We ran HSE06 on Sr2CrNbO6 [I4/m] and found that its calculated E_g (direct) is 3.63 eV.

When Cu2NiF6 [P2_1/c] is calculated with r2SCAN+U, the volume per atom is 11.2 Å3/atom.

We ran r2SCAN with spin-orbit coupling, self-consistent on LiCa3RuO6 [R-3c] and found that its magnetic anisotropy constant K (r²SCAN, self-consistent) is -0.14 MJ/m³ and its magnetocrystalline anisotropy energy per magnetic site in r2SCAN with self-consistent spin-orbit coupling is -0.116 meV.

When orthorhombic BiFeO3 is calculated with r2SCAN+U, the calculated band gap is 2.21 eV.

We ran r²SCAN on Tl4(OCN)Cl3 [P4mm] and found that its D_calc is 6.50 g/cm³, its decomposition energy ΔE_d (compound minus competing phases) is 45 meV atom⁻¹ and its cohesive energy (E_coh) is 3.66 eV atom⁻¹.

We ran r²SCAN on GdNi9Si4 [I4/mcm] and found that its volume per atom is 12.1 Å3/atom.

When cubic Mn3Sb [Pm-3m] is calculated with GGA-PBE, the D_calc is 8.14 g/cm³, the decomposition energy ΔE_d (compound minus competing phases) is 122 meV atom⁻¹, the cohesive energy (E_coh) is 3.49 eV atom⁻¹ and the N(E_F) is 0.89 per eV per atom.

When KSbP2S6 [P2_1] is calculated with r2SCAN+rVV10, the E_f is -0.58 eV atom⁻¹.

We ran r²SCAN on Lu2Co17 [R-3m] and found that its volume per atom is 12.3 Å3/atom.

We ran r2SCAN+U, with Eu²⁺ and U = 5 eV on PbEu2SnTe4 [P4/mmm] and found that its position of the lowest unoccupied 4f level (r2SCAN+U) is 9.2 eV and its highest filled 4f level in r2SCAN+U is -1.1 eV.

When BaAgBi [P-6m2] is calculated with r²SCAN, the D_calc is 7.41 g/cm³, the cohesive energy (E_coh) is 3.16 eV atom⁻¹ and the N(E_F) is 0.02 per eV per atom.

When AuCrTe4 [P2/m] is calculated with r²SCAN, the volume per atom is 28.7 Å3/atom.

When W2MoTe6 [P-62m] is calculated with r2SCAN+D4, the E_f is -0.13 eV atom⁻¹.

When CrMnGaC [R3m] is calculated with GGA-PBE, the E_f is -0.12 eV atom⁻¹.

We ran r²SCAN on TlFeO3 [Pnma] and found that its D_calc is 9.00 g/cm³, its decomposition energy ΔE_d (compound minus competing phases) is 45 meV atom⁻¹ and its cohesive energy (E_coh) is 4.24 eV atom⁻¹.

When Na2ZnCl4 [I-42m] is calculated with HSE06, the calculated band gap is 6.01 eV.

We ran GGA-PBE on YCuAsH [P3m1] and found that its E_f is -0.77 eV atom⁻¹.

We ran a test of r2SCAN+U+rVV10's magnetic order (no splitting calculated) on vacancy-ordered double perovskite Cs2WCl6 [Fm-3m] and found that its mean altermagnetic spin-splitting energy calculated with the HSE06 hybrid functional is 0.000 eV.

We ran r²SCAN on Lu2Co3Ir [P6_3/mmc] and found that its maximum local magnetic moment is 1.63 μ_B, its μ_0M_s is 0.00 T, its abs(P(E_F)) is 0.0 % and its energy of the lowest non-ferromagnetic order relative to the ferromagnetic state is -11 meV per magnetic atom.

We ran r2SCAN+rVV10 on BeAlB [F-43m] and found that its D_calc is 2.57 g/cm³, its decomposition energy ΔE_d (compound minus competing phases) is -31 meV atom⁻¹, its cohesive energy (E_coh) is 4.73 eV atom⁻¹ and its N(E_F) is 0.02 per eV per atom.

When Ni3TeO6 [R3] is calculated with r2SCAN+U, the bulk modulus is 182 GPa.

When Li2CdTiO4 [I-42m] is calculated with r2SCANh, the calculated band gap is 4.37 eV.

We ran r2SCAN+rVV10 on Pd2IBrCl2 [Pc] and found that its D_calc is 5.29 g/cm³ and its cohesive energy (E_coh) is 2.90 eV atom⁻¹.

When CuVBr4 [Cmcm] is calculated with r2SCAN+U+rVV10, the volume per atom is 24.5 Å3/atom.